Relaxed structures from a DFT study of these cases:
- an N vacancy with added 2 H near the interface of SiO2 on the polar faces of GaN
- an N vacancy near the interface of SiO2 on the polar faces of GaN

They can include metastable forms and reference structures, such as a clean host or a free molecule. Learned potentials proposed many of the starting structures, and made any amorphous part.

A periodic cell (Ga79H8N74O73Si33, charge +3), relaxed in r2SCAN:
267
Lattice="11.4786 0 0 -0.4415 11.4701 0 0.483 -0.349 25.1699" pbc="T T T"
N 2.314 8.889 0.442
N 8.475 7.241 0.517
N 4.612 11.157 0.6
N 9.402 4.224 0.715
N 3.239 5.779 0.732
N 0.13 6.519 0.728
N 5.427 8.056 0.696
N 6.264 4.929 0.757
N 10.728 9.604 0.831
N 1.905 0.505 0.855
N 10.335 1.231 0.912
N 7.22 1.974 0.891
N 1.029 3.516 0.859
N 7.745 10.391 0.853
N 4.131 2.774 0.965
Ga 1.892 7.105 1.248
Ga 10.272 7.777 1.238
Ga 4.088 9.395 1.194
Ga 6.781 0.161 1.35
Ga 3.739 0.933 1.316
Ga 8.033 5.471 1.253
Ga 7.217 8.588 1.313
Ga 1.046 10.136 1.305
Ga 8.999 2.473 1.428
Ga 2.782 4.041 1.433
Ga 11.14 4.782 1.362
Ga 5.015 6.248 1.366
Ga 0.583 1.751 1.491
Ga 5.902 3.229 1.514
Ga 9.48 10.934 1.482
N 1.917 7.093 3.25
N 4.118 9.368 3.234
N 6.783 0.181 3.332
N 3.704 0.951 3.322
N 11.173 4.775 3.341
N 8.092 5.542 3.266
N 5.014 6.307 3.335
N 10.281 7.828 3.255
N 7.217 8.583 3.299
N 1.043 10.124 3.284
N 0.61 1.735 3.427
N 8.979 2.49 3.397
N 5.9 3.238 3.44
N 2.793 4.028 3.381
N 9.451 10.9 3.422
Ga 1.943 0.434 3.936
Ga 3.232 5.824 3.923
Ga 0.147 6.573 3.893
Ga 8.545 7.302 3.913
Ga 5.438 8.101 3.897
Ga 2.363 8.861 3.894
Ga 10.768 9.593 3.933
Ga 7.665 10.382 3.926
Ga 4.575 11.148 3.913
Ga 10.317 1.228 4.006
Ga 7.223 1.954 4
Ga 4.117 2.734 3.983
Ga 1.027 3.527 3.995
Ga 9.405 4.286 3.959
Ga 6.352 5.038 3.953
N 1.938 0.442 5.913
N 9.408 4.295 5.94
N 6.36 5.04 5.926
N 3.25 5.821 5.894
N 0.166 6.576 5.904
N 8.562 7.314 5.916
N 2.361 8.868 5.876
N 10.775 9.613 5.921
N 7.675 10.398 5.905
N 4.586 11.17 5.898
N 10.323 1.229 5.975
N 7.219 1.972 5.962
N 4.131 2.761 5.956
N 1.033 3.522 5.953
N 5.46 8.101 5.975
Ga 6.793 0.189 6.548
Ga 3.693 0.968 6.524
Ga 0.631 1.723 6.541
Ga 8.98 2.505 6.549
Ga 2.798 4.048 6.532
Ga 11.179 4.79 6.531
Ga 5.012 6.256 6.498
Ga 1.938 7.089 6.514
Ga 10.324 7.843 6.528
Ga 7.283 8.625 6.464
Ga 4.093 9.418 6.462
Ga 1.056 10.143 6.533
Ga 9.447 10.898 6.517
Ga 5.91 3.265 6.563
Ga 8.095 5.548 6.585
N 6.811 0.187 8.523
N 3.708 0.978 8.492
N 0.658 1.72 8.53
N 8.97 2.51 8.508
N 5.92 3.306 8.544
N 2.802 4.086 8.486
N 11.173 4.784 8.511
N 5.052 6.29 8.542
N 1.966 7.095 8.483
N 7.265 8.628 8.515
N 4.121 9.41 8.486
N 1.086 10.15 8.527
N 9.454 10.897 8.486
N 8.084 5.561 8.606
N 10.306 7.865 8.558
Ga 5.463 8.115 8.567
Ga 10.319 1.237 9.031
Ga 0.204 6.566 9.037
Ga 7.21 1.989 9.148
Ga 4.121 2.796 9.059
Ga 1.061 3.533 9.092
Ga 8.535 7.332 9.107
Ga 10.8 9.679 9.116
Ga 4.594 11.201 9.106
Ga 1.988 0.447 9.169
Ga 9.412 4.265 9.177
Ga 3.275 5.831 9.2
Ga 2.376 8.852 9.157
Ga 7.711 10.412 9.175
Ga 6.349 5.039 9.324
H 5.666 7.811 10.647
N 10.342 1.237 10.951
N 4.076 2.826 10.95
N 0.199 6.576 10.982
N 7.185 1.965 11.115
N 1.03 3.524 11.095
N 3.313 5.841 11.138
N 2.442 8.848 11.124
N 10.861 9.649 11.127
N 7.789 10.39 11.129
N 4.58 11.195 11.066
N 9.413 4.235 11.15
O 8.582 7.391 11.233
N 2.013 0.458 11.286
N 6.36 5.008 11.441
Ga 10.411 7.87 11.384
Ga 0.601 1.711 11.469
Ga 11.191 4.809 11.562
N 5.552 8.067 11.63
Ga 4.177 9.435 11.581
Ga 6.825 0.181 11.746
Ga 3.818 1.101 11.746
Ga 8.987 2.4 11.712
Ga 9.559 10.963 11.727
Ga 5.79 3.127 11.777
Ga 2.808 4.053 11.78
Ga 1.967 7.065 11.822
Ga 1.138 10.11 11.927
Ga 7.323 8.771 12.078
Ga 8.154 5.33 12.189
Ga 4.949 6.204 12.176
O 4.879 1.971 13.196
H 2.735 4.002 13.302
H 1.708 6.869 13.323
O 6.037 10.91 13.343
O 10.669 -0.044 13.363
O 8.851 1.884 13.437
O 11.045 5.453 13.391
O 1.345 9.62 13.639
H 0.372 5.812 13.816
O 7.555 8.872 13.855
O 4.779 6.233 13.963
Si 9.563 5.384 14.247
Si 9.665 0.797 14.338
Si 6.943 10.247 14.526
Si 4.87 2.366 14.811
O 6.036 3.526 14.836
O 3.119 8.035 14.883
Si 2.27 9.423 14.943
O 3.379 10.619 14.927
O 8.159 11.223 14.971
O 9.769 4.049 15.086
O 9.596 6.724 15.146
Si 3.838 6.623 15.228
O 3.405 2.907 15.252
O 2.668 5.472 15.374
O 10.54 1.572 15.458
O 0.808 3.553 15.649
O 5.315 1.117 15.714
O 5.874 10.092 15.732
O 7.393 5.686 15.809
Si 2.367 3.972 15.938
Si 10.759 3.086 15.983
Si 4.553 11.011 15.993
Si 6.729 4.202 16.154
O 1.417 9.457 16.286
Si 8.486 6.823 16.358
O 4.681 6.761 16.627
O 8.147 8.388 16.605
O 7.788 3.167 16.771
O 10.403 9.798 16.862
O 5.542 4.405 17.223
O 10.259 3.198 17.522
O 2.561 3.97 17.511
Si 0.402 9.54 17.523
Si 8.93 9.533 17.493
O 4.024 10.772 17.487
O 7.976 10.822 17.688
O 9.057 6.282 17.763
Si 5.199 5.85 17.895
Si 8.724 3.064 18.108
O 0.453 8.13 18.332
O 0.838 10.766 18.502
O 6.579 6.326 18.64
O 8.48 1.675 18.86
Si 2.652 4.752 18.92
Si 4.738 -0.219 19.021
Si 7.885 0.178 19
O 4.013 5.649 18.955
Si 8.113 5.863 19.036
O 9.271 9.055 19.003
O 6.294 0.18 19.093
O 8.296 4.253 19.127
O 1.385 5.734 19.098
O 3.896 1.14 19.283
Si 0.957 7.219 19.582
O 2.712 3.567 19.984
O 3.891 10.02 20.006
Si 1.085 -0.241 20.06
O 2.275 7.9 20.224
Si 3.028 2.029 20.334
Si 9.331 10.001 20.337
O 8.003 10.917 20.339
O 1.587 1.262 20.385
O 8.608 6.55 20.397
O 10.556 11.05 20.395
O 11.227 7.042 20.663
Si 2.773 9.274 20.922
O 1.485 10.248 21.024
Si 9.757 7.29 21.278
O 9.458 8.872 21.466
O 3.919 2.188 21.673
O 5.358 0.065 22.309
O 3.212 8.9 22.447
Si 4.838 1.5 22.793
O 9.638 6.712 22.811
O 5.734 8.986 23.405
O 4.926 4.489 23.521
O 1.088 7.686 23.546
O 9.776 2.244 23.642
O 6.059 2.262 23.557
O 11.085 4.598 23.551
O 2.336 5.075 23.579
O 1.142 1.229 23.742
O 8.377 4.44 23.662
O 6.978 6.582 23.664
Ga 5.624 10.731 23.743
O 7.81 -0.225 23.818
O 4.287 6.938 23.816
Si 2.279 8.723 23.774
O 8.341 8.651 23.839
O 9.94 10.671 23.832
Ga 0.765 5.923 23.919
Si 8.535 7.061 23.936
O 1.666 10.235 23.876
O 3.731 1.052 23.968
Ga 6.615 4.026 23.952
Ga 10.877 0.918 24.091
Si 9.808 3.788 24.051
Si 3.789 5.411 24.095
Si 5.746 7.587 24.084
Si 8.471 10.188 24.24
Si 2.332 0.313 24.258
H 7.682 1.602 25.033
H 1.52 3.12 25.003
H 11.154 9.374 24.982
H 4.694 2.46 25.118

A periodic cell (Ga79H8N74O73Si33, charge +3), relaxed in r2SCAN:
267
Lattice="11.4786 0 0 -0.4415 11.4701 0 0.483 -0.349 25.1699" pbc="T T T"
N 2.328 8.863 0.426
N 8.485 7.21 0.509
N 4.618 11.136 0.593
N 9.412 4.199 0.716
N 3.245 5.753 0.719
N 0.148 6.498 0.715
N 5.434 8.031 0.676
N 1.919 0.483 0.84
N 1.044 3.487 0.847
N 6.273 4.902 0.756
N 10.739 9.582 0.815
N 7.749 10.376 0.845
N 10.345 1.203 0.899
N 7.224 1.945 0.887
N 4.136 2.744 0.964
Ga 8.04 5.446 1.245
Ga 1.908 7.084 1.248
Ga 10.287 7.754 1.219
Ga 4.096 9.37 1.187
Ga 3.746 0.904 1.328
Ga 11.16 4.757 1.34
Ga 5.019 6.228 1.349
Ga 7.222 8.57 1.288
Ga 1.061 10.11 1.289
Ga 6.782 0.133 1.357
Ga 9.006 2.438 1.411
Ga 2.793 4.018 1.432
Ga 0.593 1.722 1.482
Ga 5.905 3.199 1.506
Ga 9.487 10.907 1.474
N 10.296 7.798 3.235
N 4.123 9.337 3.212
N 6.782 0.148 3.336
N 3.708 0.914 3.329
N 11.191 4.741 3.318
N 8.093 5.512 3.292
N 5.01 6.281 3.31
N 1.929 7.063 3.253
N 7.216 8.562 3.266
N 1.056 10.091 3.268
N 0.615 1.701 3.418
N 8.982 2.445 3.386
N 5.896 3.204 3.437
N 2.802 3.999 3.38
N 9.456 10.864 3.412
Ga 1.943 0.396 3.938
Ga 9.435 4.233 3.902
Ga 6.316 5.008 3.92
Ga 3.243 5.793 3.94
Ga 0.158 6.54 3.884
Ga 8.55 7.312 3.864
Ga 5.441 8.073 3.894
Ga 2.379 8.836 3.904
Ga 10.784 9.565 3.92
Ga 7.669 10.346 3.932
Ga 4.574 11.1 3.926
Ga 10.326 1.185 4.005
Ga 7.221 1.919 3.996
Ga 4.113 2.695 3.991
Ga 1.039 3.49 3.989
N 1.928 0.399 5.91
N 1.036 3.483 5.943
N 9.432 4.243 5.92
N 6.332 5.017 5.936
N 3.276 5.78 5.912
N 0.166 6.528 5.889
N 8.559 7.321 5.896
N 5.466 8.063 5.897
N 2.382 8.84 5.885
N 10.789 9.575 5.893
N 7.678 10.353 5.906
N 4.582 11.108 5.907
N 10.326 1.187 5.974
N 7.211 1.943 5.956
N 4.122 2.716 5.968
Ga 8.108 5.528 6.205
Ga 6.788 0.145 6.534
Ga 3.685 0.903 6.523
Ga 0.637 1.687 6.55
Ga 8.975 2.453 6.538
Ga 11.2 4.748 6.541
Ga 1.947 7.056 6.494
Ga 10.339 7.815 6.516
Ga 7.221 8.591 6.519
Ga 4.139 9.334 6.53
Ga 9.458 10.838 6.515
Ga 5.896 3.229 6.565
Ga 2.791 4.011 6.551
Ga 5.023 6.295 6.572
Ga 1.058 10.1 6.551
N 1.961 7.054 8.44
N 6.798 0.154 8.505
N 3.674 0.899 8.484
N 0.655 1.686 8.533
N 8.958 2.463 8.486
N 5.883 3.261 8.544
N 2.761 4.027 8.522
N 11.164 4.715 8.521
N 10.321 7.814 8.494
N 7.25 8.609 8.5
N 4.158 9.329 8.518
N 9.486 10.826 8.482
N 5.046 6.29 8.576
N 1.064 10.101 8.551
Ga 10.326 1.175 9.006
Ga 4.082 2.705 9.031
Ga 0.202 6.525 9.017
Ga 7.194 1.948 9.119
N 8.05 5.555 9.107
Ga 8.577 7.426 9.149
Ga 5.51 8.082 9.113
Ga 2.379 8.805 9.128
Ga 7.724 10.395 9.138
Ga 4.579 11.141 9.088
Ga 1.947 0.401 9.217
Ga 1.024 3.463 9.177
Ga 9.451 4.157 9.22
Ga 3.256 5.805 9.167
Ga 10.802 9.573 9.193
Ga 6.195 4.973 9.389
H 8.197 5.581 10.124
N 10.306 1.187 10.888
N 4.02 2.689 10.921
N 0.255 6.51 10.889
N 7.172 1.909 11.066
N 3.261 5.754 11.093
N 5.634 8.243 11.124
N 2.425 8.782 11.098
N 7.817 10.407 11.095
N 4.57 11.156 11.07
N 9.363 4.181 11.218
O 8.619 7.464 11.167
N 10.838 9.498 11.243
N 1.951 0.39 11.299
N 0.945 3.429 11.344
H 5.407 7.309 11.447
Ga 4.148 9.382 11.482
Ga 2.764 3.947 11.64
N 6.205 4.842 11.567
Ga 6.833 0.131 11.688
Ga 3.754 0.985 11.747
Ga 8.969 2.338 11.666
Ga 11.122 4.857 11.67
Ga 10.454 7.646 11.713
Ga 9.598 10.921 11.685
Ga 0.471 1.549 11.77
Ga 5.739 2.946 11.763
Ga 1.948 6.996 11.794
Ga 7.36 8.737 11.914
Ga 1.136 10.023 11.924
Ga 7.961 5.088 12.412
Ga 4.614 5.53 12.515
H 3.561 4.221 13.115
O 10.6 6.158 13.066
O 10.936 0.337 13.211
O 4.84 1.931 13.204
H 1.758 6.86 13.304
O 8.851 1.941 13.428
O 6.168 11.187 13.398
O 7.451 8.894 13.707
O 1.411 9.699 13.662
O 4.79 6.563 13.956
Si 9.521 5.636 14.185
Si 9.772 0.916 14.274
Si 7.049 10.316 14.428
Si 4.862 2.37 14.806
O 5.952 3.617 14.831
O 8.455 11.109 14.761
O 10.004 4.27 14.865
O 3.504 10.614 14.924
Si 2.289 9.521 14.994
O 2.99 8.066 15.09
O 3.38 2.88 15.222
O 9.426 6.882 15.182
O 2.812 5.448 15.306
Si 3.837 6.723 15.289
O 10.525 1.723 15.443
O 0.876 3.603 15.614
O 5.36 1.177 15.746
O 6.041 10.209 15.696
Si 10.798 3.257 15.895
Si 2.419 4.001 15.925
O 7.267 5.787 15.873
Si 4.673 11.046 15.98
Si 6.667 4.277 16.159
O 1.41 9.737 16.304
Si 8.361 6.922 16.406
O 7.803 3.27 16.68
O 4.685 6.809 16.682
O 8.046 8.487 16.674
O 10.374 9.827 16.834
O 5.516 4.426 17.276
O 10.25 3.41 17.414
O 2.581 4.043 17.5
Si 0.373 9.626 17.518
Si 8.91 9.614 17.501
O 4.156 10.776 17.476
O 7.984 10.928 17.666
O 9 6.377 17.779
Si 5.179 5.882 17.945
Si 8.738 3.175 18.026
O 0.486 8.176 18.254
O 0.735 10.821 18.559
O 6.544 6.37 18.698
O 8.537 1.774 18.77
Si 2.634 4.794 18.931
Si 4.784 -0.176 19.01
Si 7.913 0.295 18.976
O 3.99 5.695 19
O 9.297 9.177 19.015
O 6.32 0.313 19.114
O 8.275 4.31 19.087
O 1.363 5.777 19.108
Si 8.086 5.919 19.053
O 3.869 1.144 19.245
Si 0.953 7.288 19.538
O 2.705 3.587 19.97
O 3.946 10.053 19.992
Si 1.082 -0.195 20.122
O 2.276 7.967 20.17
Si 3.04 2.051 20.319
O 8.033 11.05 20.322
O 1.59 1.31 20.419
O 8.6 6.583 20.413
Si 9.326 10.086 20.374
O 10.577 11.088 20.55
O 11.208 7.167 20.615
Si 2.814 9.311 20.9
O 1.55 10.309 21.035
Si 9.745 7.353 21.271
O 9.374 8.919 21.474
O 3.973 2.2 21.631
O 5.354 0.05 22.311
O 3.237 8.882 22.417
Si 4.854 1.498 22.777
O 9.662 6.737 22.794
O 5.737 8.969 23.393
O 6.085 2.248 23.54
O 4.938 4.465 23.519
O 1.114 7.668 23.522
O 9.784 2.23 23.641
O 11.092 4.592 23.552
O 2.346 5.048 23.561
O 6.985 6.558 23.644
O 1.145 1.199 23.728
O 8.395 4.444 23.664
Si 2.309 8.703 23.75
Ga 5.627 10.713 23.74
O 7.816 -0.248 23.797
O 4.293 6.915 23.798
O 9.942 10.644 23.823
O 3.727 1.075 23.941
Ga 6.63 4.009 23.945
Ga 0.786 5.91 23.908
Si 8.545 7.032 23.924
O 8.333 8.623 23.86
O 1.707 10.218 23.859
Si 9.82 3.773 24.05
Ga 10.88 0.891 24.077
Si 3.796 5.388 24.084
Si 5.753 7.566 24.066
Si 2.349 0.3 24.242
Si 8.473 10.166 24.233
H 7.679 1.568 25.029
H 1.543 3.087 24.992
H 11.163 9.355 24.967
H 4.687 2.423 25.117

A periodic cell (Ga79H8N74O73Si33, charge +3), relaxed in r2SCAN:
267
Lattice="11.4786 0 0 -0.4415 11.4701 0 0.483 -0.349 25.1699" pbc="T T T"
N 8.466 7.236 0.523
N 2.305 8.884 0.453
N 4.605 11.153 0.605
N 9.392 4.22 0.724
N 3.232 5.773 0.736
N 0.126 6.515 0.742
N 5.418 8.053 0.698
N 6.257 4.922 0.763
N 10.718 9.598 0.847
N 1.898 0.496 0.87
N 10.326 1.223 0.925
N 7.209 1.964 0.906
N 1.023 3.509 0.869
N 7.733 10.389 0.856
N 4.124 2.765 0.98
Ga 4.082 9.391 1.208
Ga 3.734 0.923 1.336
Ga 8.023 5.468 1.269
Ga 1.889 7.099 1.268
Ga 10.261 7.77 1.254
Ga 7.207 8.584 1.324
Ga 1.038 10.127 1.325
Ga 6.768 0.151 1.372
Ga 8.988 2.467 1.438
Ga 2.777 4.037 1.445
Ga 11.133 4.775 1.372
Ga 5.008 6.244 1.372
Ga 0.576 1.744 1.503
Ga 5.895 3.225 1.528
Ga 9.465 10.926 1.497
N 4.112 9.358 3.232
N 3.703 0.934 3.339
N 11.167 4.764 3.347
N 8.081 5.537 3.281
N 5.007 6.297 3.329
N 1.916 7.085 3.267
N 10.27 7.816 3.27
N 7.21 8.574 3.297
N 1.041 10.11 3.301
N 6.773 0.165 3.353
N 0.604 1.724 3.437
N 8.97 2.48 3.406
N 2.789 4.021 3.393
N 9.438 10.887 3.437
N 5.894 3.233 3.453
Ga 1.938 0.423 3.945
Ga 3.239 5.817 3.946
Ga 0.143 6.564 3.899
Ga 8.527 7.301 3.936
Ga 5.431 8.09 3.913
Ga 2.372 8.852 3.921
Ga 10.762 9.582 3.941
Ga 4.566 11.12 3.945
Ga 10.309 1.216 4.013
Ga 7.213 1.941 4.009
Ga 4.112 2.721 3.991
Ga 1.022 3.518 4
Ga 9.395 4.278 3.961
Ga 6.335 5.038 3.974
Ga 7.652 10.358 3.954
N 1.934 0.429 5.918
N 9.403 4.281 5.94
N 6.338 5.043 5.946
N 3.265 5.815 5.915
N 0.159 6.564 5.909
N 8.537 7.316 5.946
N 5.455 8.085 5.918
N 2.384 8.857 5.905
N 10.775 9.602 5.928
N 7.661 10.365 5.935
N 4.579 11.127 5.934
N 10.316 1.212 5.981
N 7.21 1.958 5.97
N 4.124 2.739 5.962
N 1.03 3.51 5.957
Ga 3.694 0.941 6.528
Ga 0.628 1.709 6.538
Ga 8.973 2.491 6.544
Ga 2.802 4.04 6.528
Ga 11.173 4.776 6.527
Ga 1.939 7.075 6.511
Ga 10.312 7.832 6.517
Ga 7.208 8.598 6.54
Ga 1.064 10.126 6.529
Ga 9.434 10.877 6.515
Ga 6.785 0.172 6.556
Ga 5.899 3.261 6.558
Ga 8.083 5.533 6.575
Ga 5.023 6.305 6.573
Ga 4.141 9.351 6.556
N 6.808 0.176 8.541
N 3.706 0.956 8.498
N 0.653 1.703 8.53
N 8.966 2.496 8.504
N 5.913 3.286 8.538
N 2.796 4.064 8.483
N 11.167 4.764 8.51
N 1.957 7.075 8.478
N 1.083 10.138 8.522
N 9.449 10.883 8.491
N 8.083 5.537 8.6
N 5.053 6.295 8.579
N 10.308 7.851 8.561
N 7.226 8.605 8.568
N 4.16 9.347 8.562
Ga 10.314 1.226 9.019
Ga 4.116 2.777 9.049
Ga 0.203 6.545 9.022
Ga 8.531 7.315 9.033
Ga 7.205 1.982 9.137
Ga 1.059 3.515 9.082
Ga 2.37 8.835 9.137
Ga 10.801 9.668 9.1
Ga 4.586 11.17 9.104
Ga 1.984 0.432 9.162
Ga 9.407 4.247 9.168
Ga 3.272 5.811 9.18
Ga 5.477 8.06 9.186
Ga 7.708 10.394 9.158
Ga 6.337 5.023 9.299
N 10.331 1.23 10.941
N 4.069 2.816 10.942
N 0.181 6.558 10.969
N 7.18 1.977 11.108
N 1.026 3.508 11.091
N 3.28 5.831 11.127
N 2.392 8.832 11.113
N 10.849 9.637 11.117
N 4.571 11.186 11.086
N 9.406 4.216 11.15
N 5.511 8.075 11.245
N 7.782 10.393 11.157
N 2.005 0.447 11.28
O 8.563 7.373 11.269
Ga 10.396 7.857 11.34
N 6.357 5.005 11.418
Ga 0.595 1.697 11.462
Ga 11.186 4.79 11.54
Ga 4.148 9.393 11.472
Ga 6.809 0.199 11.71
Ga 3.808 1.094 11.739
Ga 8.979 2.385 11.711
Ga 9.572 10.959 11.706
Ga 5.777 3.138 11.759
Ga 2.804 4.044 11.769
Ga 1.94 7.055 11.806
Ga 7.216 8.706 11.816
Ga 1.125 10.105 11.921
Ga 4.962 6.292 12.009
Ga 8.144 5.319 12.162
O 4.862 1.991 13.196
O 10.759 -0.033 13.323
H 2.737 3.979 13.289
H 1.666 6.875 13.317
O 8.866 1.817 13.436
O 11.053 5.445 13.37
O 6.096 11.157 13.404
O 1.336 9.644 13.645
H 0.359 5.928 13.711
O 4.895 6.486 13.844
O 7.186 8.832 13.795
Si 9.574 5.376 14.209
H 6.672 8.112 14.207
Si 9.741 0.767 14.309
Si 6.882 10.405 14.551
Si 4.861 2.389 14.8
O 6.018 3.563 14.827
O 3.126 8.072 14.885
Si 2.264 9.45 14.939
O 3.366 10.658 14.942
O 8.297 11.068 14.904
O 9.767 4.032 15.042
Si 3.91 6.682 15.144
O 9.609 6.715 15.122
O 3.395 2.899 15.259
O 2.799 5.475 15.258
O 10.574 1.566 15.444
O 0.82 3.605 15.603
O 5.309 1.159 15.738
O 7.415 5.694 15.809
O 5.859 10.164 15.756
Si 10.782 3.099 15.944
Si 2.388 4.021 15.885
Si 4.508 11.068 16.024
Si 6.735 4.209 16.145
O 1.424 9.469 16.291
Si 8.532 6.805 16.362
O 4.769 6.787 16.542
O 8.17 8.379 16.558
O 7.794 3.164 16.741
O 10.415 9.805 16.854
O 5.559 4.423 17.222
O 10.272 3.215 17.48
O 2.542 4.082 17.46
Si 8.939 9.533 17.471
Si 0.412 9.554 17.529
O 4 10.792 17.511
O 7.975 10.82 17.648
O 9.103 6.29 17.768
Si 5.229 5.891 17.85
Si 8.741 3.069 18.073
O 0.453 8.147 18.341
O 0.849 10.786 18.497
O 6.612 6.354 18.601
O 8.507 1.674 18.815
Si 2.675 4.809 18.893
O 4.021 5.735 18.892
Si 4.75 -0.209 19.046
Si 7.9 0.183 18.968
Si 8.132 5.868 19.028
O 9.262 9.057 18.983
O 6.309 0.192 19.062
O 8.302 4.256 19.09
O 1.401 5.766 19.133
O 3.914 1.147 19.312
Si 0.957 7.25 19.603
O 2.787 3.599 19.925
O 3.928 10.02 20.023
Si 1.098 -0.202 20.052
O 2.26 7.953 20.243
O 1.572 1.322 20.337
Si 3.033 2.061 20.33
Si 9.338 10.003 20.322
O 8.019 10.931 20.306
O 8.613 6.543 20.394
O 10.574 11.039 20.384
O 11.22 7.062 20.67
Si 2.788 9.313 20.948
O 1.534 10.334 21.029
Si 9.749 7.293 21.289
O 9.44 8.876 21.453
O 3.885 2.203 21.693
O 5.344 0.075 22.311
O 3.21 8.923 22.469
Si 4.816 1.504 22.805
O 9.624 6.715 22.814
O 5.728 8.989 23.407
O 4.926 4.502 23.516
O 1.092 7.676 23.545
O 9.775 2.245 23.649
O 6.037 2.266 23.565
O 11.073 4.605 23.561
O 2.331 5.067 23.581
O 8.368 4.436 23.663
O 6.967 6.584 23.667
O 7.801 -0.227 23.811
O 1.133 1.222 23.753
O 4.273 6.943 23.82
Si 2.274 8.72 23.795
O 8.338 8.651 23.84
Ga 5.612 10.734 23.75
O 9.929 10.67 23.835
Ga 0.765 5.918 23.938
Si 8.524 7.061 23.947
O 1.645 10.226 23.891
O 3.717 1.043 23.978
Ga 6.607 4.026 23.965
Ga 10.867 0.914 24.108
Si 9.799 3.788 24.062
Si 3.782 5.412 24.1
Si 5.735 7.59 24.09
Si 8.46 10.188 24.246
Si 2.32 0.304 24.275
H 7.669 1.589 25.048
H 1.516 3.111 25.014
H 11.147 9.369 24.999
H 4.689 2.447 25.133
